Ru(PF$_{3}$)$_{2}$ adsorbed on Ru/Si-terminated CsCl-type RuSi(110) precovered with 14.4 Si per nm² (slab area 0.97 × 10⁻¹⁴ cm² per cell) was studied in r2SCAN+rVV10//rev-vdW-DF2 (remark: the same calculation in rev-vdW-DF2 missed its lab check on clean surfaces; the surface itself rearranges; the layer rearranges into a higher form than its reference, and a lower one may exist), where its formation energy (reference phases: Ru(s), HF(g), PH$_{3}$(g), H$_{2}$(g)) equals -6.19 eV and its ΔΔE_ads vs. clean surface (positive = weaker binding) equals -1.01 eV. In on Al's site near the interface of Al2O3 on As-terminated In0.5Ga0.5As(001) (5.1 Å into the amorphous Al2O3 from interface 1, the upper As-terminated (001) face of In0.5Ga0.5As against Al2O3, at a site bonded to 5 O, Fermi level at the VBM of In0.5Ga0.5As, against tetragonal In and fcc Al) was studied in HSE (remark: one site in one model; includes a wider rearrangement of the stack; a hybrid's energy for a metal is a doubtful reference; not checked against measurements), where its ΔE$_{f}$, charge state -1 equals 5.43 eV. Within r2SCAN+rVV10, an O vacancy near the a-Al$_{2}$O$_{3}$/SnO(001) interface (6.1 Å from interface 2 on the amorphous Al$_{2}$O$_{3}$ side, site bound to 3 Al, Fermi energy at the SnO valence band edge, chemical potential from molecular O$_{2}$) (remark: one site in one model; not converged with the cell's size; not checked against measurements) is found to have a ΔE$_{f}$, charge state 0 of 6.44 eV. N-on-O substitutional defect near the amorphous Al$_{2}$O$_{3}$/amorphous In$_{3}$GaZn$_{2}$O$_{8}$ heterointerface (6.9 Å into the amorphous In3GaZn2O8 from interface 1, at a site bonded to 1 Ga + 1 In + 2 Zn, Fermi level at the VBM of amorphous In3GaZn2O8, against N2 molecules and O2 molecules) was studied in HSE (remark: one site in one model; includes a wider rearrangement of the stack; not converged with the cell's size; not checked against measurements), where its ΔE$_{f}$, charge state +5 equals -4.45 eV, its ΔE$_{f}$, charge state +3 equals -1.23 eV, its ΔE$_{f}$, charge state +2 equals 0.62 eV and its ΔE$_{f}$, charge state +1 equals 2.56 eV. Within r²SCAN, O interstitial near the amorphous Al$_{2}$O$_{3}$/amorphous InGaZn$_{4}$O$_{7}$ interface (5.1 Å into the amorphous Al2O3 from interface 1, bonded to 3 Al at charge 0, bonded to 3 Al at charge -2, Fermi level at the VBM of amorphous InGaZn4O7, against O2 molecules) (remark: one site in one model; the defect moves or rebonds away from this site; not checked against measurements) is found to have a ΔE$_{f}$, charge state 0 of 1.16 eV and a ΔE$_{f}$, charge state -1 of 1.88 eV. Within HSE, Ti-on-Al substitutional defect near the amorphous Al$_{2}$O$_{3}$/amorphous InGa$_{3}$Zn$_{2}$O$_{8}$ heterointerface (0.0 Å into the amorphous InGa3Zn2O8 from interface 1, at a site bonded to 5 O, Fermi level at the VBM of amorphous InGa3Zn2O8, against hcp Ti and fcc Al) (remark: one site in one model; a hybrid's energy for a metal is a doubtful reference; not checked against measurements) is found to have a ΔE$_{f}$, charge state +1 of -3.14 eV and a ΔE$_{f}$, charge state 0 of 0.59 eV. Within HISS, H_i close to the Ge(001)–Al$_{2}$O$_{3}$ boundary (0.9 Å into the amorphous Al2O3 from interface 1, the upper (001) face of Ge against Al2O3, bonded to 1 O at charge +1, bonded to 1 O at charge -1, Fermi level at the VBM of Ge, against H2 molecules) (remark: one site in one model; includes a wider rearrangement of the stack; the H stays a proton, with its electrons on the stack's own atoms; not checked against measurements) is found to have a ΔE$_{f}$, charge state 0 of -0.37 eV and a ΔE$_{f}$, charge state -1 of -0.24 eV. Within r2SCAN+rVV10//rev-vdW-DF2, RuH$_{2}$(PF$_{3}$)* on Al/Ru-terminated RuAl(110) (remark: the same calculation in rev-vdW-DF2 missed its lab check; a ligand is bound by another atom than usual; some starts fell apart, so it may be short-lived; the slab's lower magnetic state isn't used) is found to have a formation energy (reference phases: Ru(s), HF(g), PH$_{3}$(g), H$_{2}$(g)) of -3.12 eV. SiHI2 adsorbed on Si-terminated NbSi2(10-12) precovered with 3.9 N(CH3)2 per nm² (1.53 nm² cell) was studied in rev-vdW-DF2 (remark: this method missed its lab check on clean surfaces; the surface itself rearranges; a bond is so stretched that an adsorbate may be little more than its pieces; the layer rearranges into a higher form than its reference, and a lower one may exist; an adsorbed state may be short-lived), where its ΔE$_{form}$ with HI, SiH$_{4}$ and H$_{2}$ gases as the energy reference equals -1.96 eV and its ΔΔE_ads vs. clean surface (positive = weaker binding) equals 0.68 eV. Hf(N(CH3)2)2Cp(NH) adsorbed on Hf/N-terminated HfN(100) was studied in RPBE//rev-vdW-DF2 (remark: the same calculation in rev-vdW-DF2 missed its lab check), where its formation energy (reference phases: Hf(s), CH$_{4}$(g), NH$_{3}$(g), H$_{2}$(g)) equals 8.06 eV. F_O in low-density a-InGaZnO$_{4}$ (5.53 g/cm³) (mean over 4 sites with 1 In + 1 Ga + 1 Zn around the defect's anion, Fermi level at the conduction band minimum, against ½F2 and ½O2) was studied in HSE (remark: a learned potential made the glass; not checked against measurements), where its ΔE$_{f}$ (charge +1) equals -0.42 eV. a Si vacancy near the interface of SiO$_{2}$ on the polar faces of 4H-SiC (model 3) (0.6 Å into the 4H-SiC from interface 1, the Si face, (0001), of 4H-SiC against SiO2, at a site bonded to 3 C + 1 O, Fermi level at the VBM of 4H-SiC, against Si) was studied in r²SCAN (remark: one site in one model; not checked against measurements), where its ΔE$_{f}$, charge state -1 equals 8.93 eV. Within r²SCAN, interstitial H near the interface of HfO2 on Ga-terminated GaAs(001) (2.5 Å into the GaAs from interface 2, the lower cation-terminated (001) face of GaAs against HfO2, bonded to 1 As at charge +1, bonded to 1 Ga at charge -1, Fermi level at the VBM of GaAs, against H2 molecules) (remark: one site in one model; its depth differs with its charge; not checked against measurements) is found to have a ΔE$_{f}$, charge state -1 of 2.08 eV. Within r2SCAN+rVV10//rev-vdW-DF2, Al(acac) adsorbed on Al/Cu-terminated θ-CuAl2(101) (acac: acetylacetonate) (remark: the same calculation in rev-vdW-DF2 missed its lab check) is found to have a formation energy (reference phases: Al(s), CH$_{4}$(g), H$_{2}$O(g), H$_{2}$(g)) of 3.72 eV. Within r2SCAN+rVV10//rev-vdW-DF2, Ta(CH$_{3}$O)$_{2}$(NH$_{2}$)/ε-TaN(10$\bar{1}$1) (N-terminated surface) (remark: the same calculation in rev-vdW-DF2 missed its lab check) is found to have an E$_{form}$ (ref. Ta(s), CH$_{4}$(g), H$_{2}$O(g), NH$_{3}$(g), H$_{2}$(g)) of -2.81 eV. CH2CHCH2 adsorbed on Si-terminated MnP-type RhSi(011) (axes b < a < c) precovered with 10.1 Si per nm² (1.58 nm² cell) was studied in rev-vdW-DF2 (remark: this method missed its lab check on clean surfaces; the surface itself rearranges; an adsorbed state may be short-lived; the search may have missed a lower arrangement of the layer), where its formation energy (reference species: CH$_{4}$(g), H$_{2}$(g)) equals 1.88 eV and its ΔΔE_ads vs. clean surface (positive = weaker binding) equals -0.28 eV. CH$_{3}$CH surface species on a NiAl(100) slab with aluminum termination was studied in r2SCAN+rVV10//rev-vdW-DF2 (remark: the same calculation in rev-vdW-DF2 missed its lab check), where its formation energy (reference species: CH$_{4}$(g), H$_{2}$(g)) equals 0.96 eV. Within r2SCAN+rVV10//rev-vdW-DF2, HCO on Ru(0001) precovered with C10H14 (p-cymene) at 0.6 per nm² (1.59 nm² cell, cymene: p-cymene) (remark: the same calculation in rev-vdW-DF2 missed its lab check on clean surfaces; an adsorbed state may be short-lived) is found to have a ΔE$_{form}$ with CH$_{4}$, H$_{2}$O and H$_{2}$ gases as the energy reference of 1.29 eV. Within r²SCAN, an As vacancy near the interface of pseudomorphic In0.5Al0.5As on In0.5Ga0.5As(001) (9.5 Å into the In0.5Ga0.5As from interface 2, at a site bonded to 2 Ga + 2 In, Fermi level at the VBM of In0.5Ga0.5As, against grey As) (remark: one site in one model; not converged with the cell's size; not checked against measurements) is found to have a ΔE$_{f}$, charge state -1 of 3.23 eV. Within HISS, an O vacancy in the near-interface region of amorphous Al$_{2}$O$_{3}$ on a single MoS$_{2}$ layer (a-Al$_{2}$O$_{3}$, distance to interface 1: 2.1 Å, site coordination: 3 Al, E$_{F}$ = E$_{VBM}$(ML MoS$_{2}$), reference: O$_{2}$ molecule) (remark: one site in one model; not converged with the cell's size; not checked against measurements) is found to have a ΔE$_{f}$, charge state +1 of 4.73 eV and a ΔE$_{f}$, charge state 0 of 6.64 eV. Ir(CH2CHCH2)2(CH2CCH2) adsorbed on Ir(111) precovered with 5.0 CH3C per nm² (1.61 nm² cell) was studied in r2SCAN+rVV10//rev-vdW-DF2 (remark: the same calculation in rev-vdW-DF2 missed its lab check on clean surfaces), where its formation energy relative to Ir(s), CH$_{4}$(g) and H$_{2}$(g) equals 9.06 eV and its ΔΔE_ads vs. clean surface (positive = weaker binding) equals 1.58 eV. an O vacancy in the near-interface region of amorphous Al$_{2}$O$_{3}$ on a single WSe$_{2}$ layer (a-Al$_{2}$O$_{3}$, distance to interface 1: 4.8 Å, site coordination: 3 Al, E$_{F}$ = E$_{VBM}$(ML WSe$_{2}$), reference: O$_{2}$ molecule) was studied in HISS (remark: one site in one model; includes a wider rearrangement of the stack; a lower structure may be missing; not checked against measurements), where its ΔE$_{f}$, charge state +2 equals 4.41 eV. Within RPBE//rev-vdW-DF2, Al(CH$_{3}$CH(CH$_{2}$)CH$_{3}$)3F adsorbed at the Al termination of D0₂₃ ZrAl$_{3}$(110) (remark: the same calculation in rev-vdW-DF2 missed its lab check) is found to have a formation energy (reference phases: Al(s), CH$_{4}$(g), HF(g), H$_{2}$(g)) of 7.91 eV. interstitial O in amorphous In-Zn oxide (In:Zn = 5:1) (at a site where it rests at charge 0 as a peroxide ion, with O bonded to In at 2.19 Å, In at 2.20 Å, In at 2.64 Å, and O bonded to In at 2.13 Å, In at 2.29 Å, Fermi level at the conduction band minimum, against ½O2) was studied in HSE06 (relaxed in HSE06) (remark: a learned potential made the glass; not checked against measurements, and a related check on crystals missed; one site in one model; a lower form of another sort isn't counted), where its ΔE$_{f}$ (charge -1) equals 0.57 eV.